Calculated properties

PBE gives the (11-20) surface of Sc<sub>2</sub>CS (P3m1) (thickness t = 5.7 Å) an EA of 2.5 eV. PBE predicts that the (1 1 0) surface of cubic AlAs (thickness t = 4.1 Å) has an EA of 3.7 eV. In the lab, AlAs (F-43m) shows an electron affinity of 3.5 eV (300 K). LDA gives CsTlSnCl<sub>6</sub> (F-43m) a θ<sub>D</sub> from the mean sound velocity of 195.9 K. PBEsol gives the (1 0 0) surface of MgGeO<sub>3</sub> (C2/m) (thickness t = 12.4 Å) a surface energy per unit area of 0.4 J/m^2. PBEsol predicts that WC-type NbN (remark: doubtful: it includes the strain energy of another functional's geometry) has a heat of formation of -1.4 eV per atom. As measured, NbN (phase not stated) has a formation enthalpy of -56.2 kcal/mol, or -1.22 eV/atom (298 K). r2SCAN gives HgGa<sub>2</sub>Te<sub>4</sub> (I-42m) a bulk modulus of 32 GPa. PET-OMat-S (machine-learned potential) predicts that the (1 1 1) surface of Cs<sub>2</sub>TaCl<sub>6</sub> (Fm-3m) (thickness t = 18.4 Å) has a surface energy per unit area of 0.0 J/m^2. LDA gives a thin (11-20)-oriented layer of Si<sub>3</sub>C (thickness of about 8 Å, with substitution of the outermost Si by Ge) a density of states within about 0.2 eV of the Fermi energy of 0.276 states/eV per atom. HSE06@PBE predicts that an atomically thin sheet of ordered InSe<sub>0.5</sub>S<sub>0.5</sub> (R3m) (layer count 2) (remark: doubtful) has an EA of 4.6 eV. PBE predicts that the (11-20) surface of wurtzite AlN (P6<sub>3</sub>mc) (thickness t = 4.7 Å) has an ionization energy of 5.4 eV. Measurements on AlN (P63mc) find an ionisation energy of 9.5 eV (air-exposed epitaxial film, unchanged after sputter and anneal, synchrotron ARUPS). MACE-MPA-0 (machine-learned potential) gives O incorporated on the C sublattice (O<sub>C</sub>) (site 2 of 2) in Hf<sub>4</sub>C<sub>3</sub>N (R-3m) (1 in every 12 substituted) a ΔE<sub>sub</sub> of -3.7 eV. PET-OMat-S (machine-learned potential) predicts that CuNiTe2 (P-3m1) has a bulk modulus of 84 GPa. LDA gives Nb incorporated on the Ta sublattice (Nb<sub>Ta</sub>) in TaMoS<sub>2</sub>Se<sub>2</sub> (P-6m2) (1 in every 4 substituted) (remark: doubtful: the cells may differ in a second way, such as a distortion that only some of them made, so their differences needn't come from the stated change) a density of states within about 0.4 eV of the Fermi energy of 0.455 states/eV per atom. MACE-MPA-0+D3(BJ) (machine-learned potential) gives the (1 0 0) surface of Mg<sub>5</sub>ZnO<sub>6</sub> (C2/m) (thickness t = 12.8 Å) a surface energy per unit area of 1.2 J/m^2. MACE-MPA-0 (machine-learned potential) predicts that the (1 1 0) surface of NiFe (P4/nmm) (thickness t = 3.5 Å) has a surface energy per unit area of 2.1 J/m^2. r2SCAN gives a neutral vacancy on the Si sublattice (V<sub>Si</sub>) (site 2 of 4) in ordered Hf<sub>0.5</sub>Ti<sub>0.5</sub>Si<sub>2</sub> (P2<sub>1</sub>/m) (pure-element reservoirs, 24-atom supercell) (remark: doubtful: it includes the strain energy of another functional's geometry) an E<sub>form</sub> of 1.4 eV. PBE predicts that ordered In<sub>0.5</sub>Ga<sub>1.5</sub>O<sub>3</sub> (R3) has a cell parameter a of 5.197 Å, a c-axis length of 13.90 Å, a D<sub>calc</sub> of 6.435 g/cm³, a mean distance to the closest neighbouring atom of 1.978 Å and a mean separation ⟨d⟩ between gallium and its 6 closest neighbors of 2.044 Å. PBE predicts that RuPt<sub>4</sub> (Immm) (remark: doubtful: it includes the strain energy of another functional's geometry) has a heat of formation of 0.0 eV per atom. PBEsol gives the (10-10) surface of RuIr2NiAl4 (R-3m) (4.8 Å film) a surface energy per unit area of 2.6 J/m^2. PBEsol gives MnFeNi (P3m1) a heat of formation of 0.0 eV per atom. LDA gives a neutral S self-interstitial (S<sub>i</sub>) in ordered ZnS<sub>0.25</sub>Se<sub>0.25</sub>Te<sub>0.5</sub> (P-42m) (pure-element reservoirs, 32-atom supercell) (remark: doubtful: it includes the strain energy of another functional's geometry) an E<sub>form</sub> of 0.3 eV. PBEsol predicts that the (1 0 0) surface of Si<sub>2</sub>CGe (P-4m2) (thickness t = 12.2 Å) has a surface energy per unit area of 0.6 J/m^2. LDA predicts that the (100) surface of PbCdS2 (Pmn21) (3.9 Å film) (remark: doubtful: it includes the strain energy of another functional's geometry) has a surface energy per unit area of 0.3 J/m^2. r2SCAN gives a neutral P self-interstitial (P<sub>i</sub>) in ordered CdAs<sub>0.5</sub>P<sub>1.5</sub> (C2) (pure-element reservoirs, 24-atom supercell) (remark: doubtful: it includes the strain energy of another functional's geometry) an E<sub>form</sub> of 2.1 eV. PBEsol predicts that Ba<sub>2</sub>TiNbO<sub>6</sub> (P4/mmm) has a bulk modulus of 180 GPa. PBE+D3(BJ) predicts that Sb incorporated on the Te sublattice (Sb<sub>Te</sub>) in ordered GaTe<sub>0.25</sub>Se<sub>0.25</sub>S<sub>0.5</sub> (P3m1) (1 in every 4 substituted) has a ΔE<sub>sub</sub> of 0.9 eV. PBE gives the (1 0 0) surface of ordered Zr<sub>0.5</sub>Hf<sub>0.5</sub>O<sub>2</sub> (I-4m2) (thickness t = 6.0 Å) an EA of 2.8 eV. revPBE gives the (100) surface of IrCoGeSi (P21) (4.6 Å film) an EA of 4.6 eV. PBEsol predicts that the (0 0 1) surface of orthorhombic W<sub>2</sub>C (thickness t = 5.2 Å) (remark: doubtful) has a density of states within about 0.2 eV of the Fermi energy of 0.376 states/eV per atom. PBE gives YScIn<sub>2</sub>N<sub>4</sub> (C2/m) a V/N of 13 Å³/atom. PET-OMat-S (machine-learned potential) gives the (0 1 0) surface of Sn<sub>2</sub>Si<sub>3</sub>CGe<sub>4</sub> (Cm) (thickness t = 5.8 Å) a surface energy per unit area of 0.6 J/m^2. PET-OMat-S (machine-learned potential) gives Co<sub>2</sub>HfSi<sub>2</sub> (I4/mmm) a heat of formation of -0.8 eV per atom.